Simulation summary

| crystal | symmetry | case | functional | remark | result |
|---|---|---|---|---|---|
| NTaZr | P4/nmm, #129 | compare: mixture | DFT (PBEsol) | - | V$_0$ (PBEsol) 14.17 Å³/atom; PBEsol formation energy -1.259 eV/atom |
| Hf$_2$SbSc(100) | Cmcm, #63 | - | the study of a molecule's splitting in DFT (r²SCAN, on a path from the gas that only a learned potential relaxed) | on (100) | ΔE‡_diss from H$_2$O(g) (r²SCAN) 0.00 eV |
| Gd2SbO2 | I4/mmm | - | DFT (r2SCAN) | - | G-modulus 36 GPa; elastic modulus 94 GPa |
| NSiTi$_3$ | Cmcm, #63 | dilute Ca impurity | DFT-LDA | - | ΔH$_{sol}$(Ca on Ti site) 1.95 eV; heat of solution of calcium on the titanium sublattice at the solubility limit 2.24 eV; misfit volume of substitutional calcium on the titanium sublattice 9.0 Å³ |
| chalcopyrite As$_2$BeSn(110) | - | - | DFT (r2SCAN) | on (110), S next to Sn, H to As | dissociative chemisorption energy of H$_2$S with neighbouring fragments, using the run's exchange-correlation functional -1.44 eV |
| A15 Nb3Ge | Pm-3n | - | DFT (r2SCAN) | the magnetic order is undecided | site magnetic moment (max.) 0.09 μB; saturation magnetization 0.09 T; absolute spin polarisation at the Fermi level 9 %; min(E$_{non}$-FM) − E$_{FM}$ 1 meV per magnetic atom |
| Al$_9$La$_5$(01$\bar{1}$8) | R$\bar{3}$m, #166 | - | DFT (r2SCAN) | - | surface energy per unit area 1.05 J/m2 |
| Sb$_2$TeY$_3$ | I4/mmm, #139 | face: (1 1 0) | DFT (r2SCAN) | - | E$_{surf}$ of the energetically most favourable (110) termination 0.54 J/m2; work function of the most stable (110) termination 3.29 eV |
| Ge$_3$Te$_4$ | R$\bar{3}$m, #166 | - | DFT (r2SCAN) | - | ρ$_{calc}$ 6.16 g/cm3; energy above the convex hull of competing phases 49 meV atom⁻¹; energy of cohesion 2.97 eV/atom; N(E$_F$) 0.62 per eV per atom |
| NaS$_4$Sc$_3$ | P6$_3$/mmc, #194 | - | DFT (r2SCAN) | - | ρ$_{calc}$ 3.13 g/cm3; energy above the convex hull of competing phases 18 meV atom⁻¹; energy of cohesion 5.18 eV/atom; N(E$_F$) 0.43 per eV per atom |
| Cd$_8$Dy | I4/mmm, #139 | - | DFT (r2SCAN) | - | V/N 22.1 Å³/atom |
| Cu$_3$IrLa$_2$ | Fmmm, #69 | neutral La vacancy defect (Vac$_{\mathrm{La}}$) | DFT (r2SCAN) | - | total magnetic moment change ΔM upon vacancy formation 0.00 μB |